According to revTPSS, tetragonal Pt1 Ta1 W2 (space group No. 129) has a formation energy from the elements of -0.12 eV atom⁻¹.
At the r2SCANh level, BiCu15CdZn8Ge7S32 (space group P1) shows a formation energy from the elements of -0.59 eV atom⁻¹.